Calculated properties

Formula, Symmetry, Case, Theory, Remark, Result
lanthanum bismuth telluride La₅Bi₄Te, Immm, -, r2SCAN meta-GGA, -, volume 36.4 Å³/atom
Y-Mn-Os compound Y₂MnOs₃, P6₃/mmc, -, r2SCAN meta-GGA, -, shear modulus 48 GPa; Young's modulus 132 GPa
strontium aluminum germanide SrAlGe, P6̄m2, -, r2SCAN+rVV10, -, net magnetic moment 0.00 μB/atom
TlYP₂Se₆, P2₁, -, DD-RSH-CAM with spin-orbit coupling, -, calculated excess of the least direct gap over the band gap by DD-RSH-CAM 0.23 eV
actinium tin telluride Ac₂SnTe, I4₁/amd, (101) face, r2SCAN meta-GGA, -, work function 3.13 eV
CaAg2SiS4, I222, -, r2SCAN meta-GGA, no self-trapped carrier was found, hole self-trapping energy 0.00 eV
Tl2Cu2Zr3Se8, C2/m, -, an optimally tuned hybrid with spin-orbit coupling, -, calculated band gap 1.17 eV
Y6Te5Se, C2/m, -, r2SCAN meta-GGA, -, net magnetic moment 0.00 μB/atom
AgCu₇Sb₈F₄₈, Fm3̄m, -, r2SCAN meta-GGA, -, density 3.75 g/cm³; energy above competing phases 65 meV/atom; cohesive energy 3.62 eV/atom
Os-Ta-Al compound Os₂TaAl, Fm3̄m, -, r2SCAN meta-GGA, -, bulk modulus 291 GPa
Li₂TiO₂F, P3̄m1, -, r2SCAN meta-GGA, -, largest atomic moment 0.53 μB; magnetisation 0.00 T; size of the spin polarisation at Fermi level 0.00 %; lead of parallel spins over the best other order -7 meV per magnetic atom
Cu₁₆Zn₈Sn₇RuS₃₂, Cm, -, r2SCANh, -, formation energy -0.59 eV/atom
Ga₂GeO₅, Cmcm, -, HSE06 hybrid DFT, -, net magnetic moment 0.00 μB/atom
Tb3Se2, R-3m, (01-15) surface, r2SCAN+rVV10, -, work function 3.06 eV
Zr3CBi, Cmcm, -, r2SCAN+rVV10, -, formation energy -0.74 eV/atom
Li₂GeS₃, Cmc2₁, -, r2SCAN meta-GGA, -, net magnetic moment 0.00 μB/atom